First-principles data

At the DFT-r2SCAN level, Ca3Au3In (C2/m) shows a calculated E_gap with SO coupling of 0.00 eV.